DFT results

With r2SCAN, we obtain for MnGa12 (Im-3, No. 204) (remark: doubtful) a volume of 17.0 Å³ per atom.
With r2SCAN, we obtain for the (110) surface of CaCuBi (F-43m, No. 216) (4.7 Å thick film) an electron affinity of 2.78 eV.
Calculations on a (010)-oriented slab of KCNS (t ≈ 13 Å, outermost S atoms replaced with Te) with optB88-vdW yield an ionization potential of 5.64 eV.
With vdW-DF-C09, we obtain for a Va_Co (q = 0) center in CoMoP2 (P63/mmc, No. 194) (32 atoms per supercell) a density of states within about 0.4 eV of the Fermi level of 0.384 states/eV per atom.
With HISS, we obtain for the (110) surface of Ta3Ag2 (I4/mmm) (9.5 Å film) a density of states within about 0.2 eV of the Fermi level of 0.504 states/eV per atom.
Calculations on Mo substituting for Ru in Ru2CoNi2Al5 (P4/mmm) (1 in 8) with r²SCAN+rVV10 (remark: doubtful) yield a largest spin moment on one atom of 1.370 μB.
Calculations on Ti2C (P-62m, No. 189) with WC (remark: doubtful: it includes the strain energy of another functional's geometry) yield a formation energy of -0.44 eV per atom.
Calculations on a Va_O (q = 0) center (next to 2 Ca, 2 Mg and 2 Zn) in CaMg6ZnO8 (P4/mmm, No. 123) (32-site supercell, all Δμ = 0 relative to the elemental phases) with PBEsol (remark: doubtful: it includes the strain energy of another functional's geometry) yield a formation energy of 5.64 eV.